DFT results

Be₄FeSi (space group F4̄3m, #216) / HSE06 / calculated widest gap in the density of states around EF 1.359 eV / calculated energy gap between occupied and unoccupied states 1.359 eV